[PBEsol on HSE06 geometries] amorphous SiO2 with an orthorhombic Hf0.5Zr0.5O2(100) overlayer, interstitial H (charge +1; 0.4 Å into the orthorhombic Hf0.5Zr0.5O2 from the interface; nearest its centre are H at 0.0 Å, O at 1.0 Å and O at 2.1 Å) in a stack (remark: atoms' shifts narrowly missed their lab check; one small model of the interface; the alloy is an ordered stand-in): initial-state Zr 3d binding-energy shift caused by the defect (one atom 2.8 Å from the defect's centre) = 0.24 eV, initial-state O 1s binding-energy shift caused by the defect (one atom 2.9 Å from the defect's centre) = 0.28 eV, initial-state Hf 4f binding-energy shift caused by the defect (one atom 3.0 Å from the defect's centre) = 0.22 eV, initial-state O 1s binding-energy shift caused by the defect (one atom 3.2 Å from the defect's centre, the lower in value of 2 sorts there) = 0.24 eV, initial-state O 1s binding-energy shift caused by the defect (one atom 3.2 Å from the defect's centre, the higher in value of 2 sorts there) = 0.32 eV, initial-state O 1s binding-energy shift caused by the defect (mean over 2 atoms 3.3 Å from the defect's centre) = 0.17 eV